{"compound": "the gas-phase abstraction SiH(CH3)3 + CF3 → SiH(CH2)(CH3)2 + CHF3", "method": "transition-state theory with Eckart tunneling on CCSD(T)//ωB97X-D3(BJ)", "remark": "this method's rates of abstraction were about tenfold off measurements", "log₁₀ of the second-order rate constant (cm³ molecule⁻¹ s⁻¹) in the infinite-pressure limit at 100 °C": -18.2, "log₁₀ of the second-order rate constant (cm³ molecule⁻¹ s⁻¹) in the infinite-pressure limit at 200 °C": -17.5, "log₁₀ of the second-order rate constant (cm³ molecule⁻¹ s⁻¹) in the infinite-pressure limit at 300 °C": -16.9, "log₁₀ of the second-order rate constant (cm³ molecule⁻¹ s⁻¹) in the infinite-pressure limit at 400 °C": -16.4}
{"compound": "HfZrO4 (HZO)", "space_group": "Pc", "system": "N incorporated on the O sublattice next to Ta incorporated on the Hf sublattice (N_O–Ta_Hf), polar orthorhombic phase, Hf and Zr in alternate (001) planes, charge 0, on the O site with 2 Hf at 2.13 to 2.25 Å and 2 Zr at 2.13 to 2.26 Å, atom: N with 1 Ta at 1.97 Å, 2 Zr at 2.12 to 2.23 Å, 1 Hf at 2.25 Å and 2 O at 2.50 to 2.51 Å, part of the defect", "method": "r2SCAN", "ground-state q_Bader(N) [e]": -1.59}
{"compound": "(2×1)-reconstructed Si0.5Ge0.5(100) surface with every dimer atom capped by a single H", "system": "one impact of a neutral 25 eV Ar atom, incident along the normal, aimed at a point 0.1 Å from the highest Si atom, on a line that passes 0.50 Å from H 1.4 Å above the top and 0.10 Å from Si at the top, slab at 0 K, depths below the host's highest atom, negative above it", "method": "r2SCAN molecular dynamics", "remark": "one trajectory, not a mean", "total kinetic energy of the slab atoms after 1.2 fs [eV]": 0.00, "total kinetic energy of the slab atoms after 7.1 fs [eV]": 0.00, "total kinetic energy of the slab atoms after 13.1 fs [eV]": 0.09, "total kinetic energy of the slab atoms after 18.9 fs [eV]": 1.37, "total kinetic energy of the slab atoms after 25.5 fs [eV]": 2.41, "total kinetic energy of the slab atoms after 32.5 fs [eV]": 5.85}
{"compound": "Al3Ru2", "space_group": "I4/mmm", "system": "migration of the S interstitial, in the fastest direction, within the (001) plane, under 1 bar each of H2S and H2, as if the solution stayed dilute and no compound formed", "method": "r2SCAN+rVV10 + harmonic transition-state theory on rescaled r2SCAN geometries and vibrations", "remark": "not checked against measurements", "base-10 logarithm of the permeability in atoms per meter per second at 100 °C": -43.9, "base-10 logarithm of the permeability in atoms per meter per second at 400 °C": -15.8, "base-10 logarithm of the permeability in atoms per meter per second at 800 °C": -2.7}
{"compound": "gaseous NEt", "system": "name: ethylnitrene", "method": "G0W0@ωB97X-D3(BJ)//ωB97X-D3(BJ)", "remark": "not checked against measurements", "binding energy of occupied level 7, counted from the highest, with levels of like energy grouped [eV]": 14.9, "binding energy of occupied level 8, counted from the highest, with levels of like energy grouped [eV]": 15.7, "binding energy of occupied level 9, counted from the highest, with levels of like energy grouped [eV]": 16.2, "binding energy of occupied level 10, counted from the highest, with levels of like energy grouped [eV]": 16.8, "binding energy of occupied level 11, counted from the highest, with levels of like energy grouped [eV]": 19.1, "binding energy of occupied level 12, counted from the highest, with levels of like energy grouped [eV]": 20.2}
{"compound": "near-interface As dangling-bond trap with Al, Ga and In back bonds (one of each) for Al2O3 on As-terminated In0.5Ga0.5As(001)", "system": "1.1 Å into the In0.5Ga0.5As from interface 1, the upper As-terminated (001) face of In0.5Ga0.5As against Al2O3, total charge 0, reaction: among the atoms of As• + NH3, a step that breaks As-As and N-H and forms As-H and As-N", "method": "HISS + transition-state theory with a kT/h prefactor", "remark": "one path at one site in one model; a more direct path may be much lower; an end point may not be fully relaxed; not checked against measurements", "log10 of the forward rate constant (s⁻¹) from the ZPE-corrected barrier at 125 °C": -1.2, "log10 of the forward rate constant (s⁻¹) from the ZPE-corrected barrier at 400 °C": 4.8, "zero-point-corrected log10 of the reverse reaction rate in s⁻¹ at 125 °C": 6.7, "zero-point-corrected log10 of the reverse reaction rate in s⁻¹ at 400 °C": 9.5}
{"compound": "dissociation of adsorbed CH2CHCH2 into adsorbed CH2CHCH and H on Al(CH3)-precovered Al/Rh-terminated RhAl(110) (4.0 Al(CH3)/nm²)", "system": "1.01 nm² cell", "method": "rev-vdW-DF2", "remark": "this method missed its lab check on clean surfaces' barriers", "transition-state energy relative to the adsorbed reactant [eV]": 1.13, "reverse activation barrier from the separately adsorbed products [eV]": 0.56, "transition-state energy relative to that on the clean surface, both referenced to the gas phase [eV]": 0.27}
{"compound": "Ge (germanium)", "space_group": "Fd-3m", "system": "cleavage fracture on a (111) plane decorated with P_Ge substitutional defects, 1.79 P per nm² or 1 per 4 primitive cells of the plane, neutral cell, cut between atomic planes 2.46 Å apart", "method": "r2SCAN", "remark": "on a k-mesh that may miss the band edges", "calculated band-gap energy at an unrelaxed cleavage opening of 0.25 Å [eV]": 0.00, "calculated band-gap energy at an unrelaxed cleavage opening of 0.45 Å [eV]": 0.00, "calculated band-gap energy at an unrelaxed cleavage opening of 0.53 Å [eV]": 0.00, "calculated band-gap energy at an unrelaxed cleavage opening of 0.65 Å [eV]": 0.00, "calculated band-gap energy at an unrelaxed cleavage opening of 0.9 Å [eV]": 0.00, "calculated band-gap energy at an unrelaxed cleavage opening of 1.4 Å [eV]": 0.00}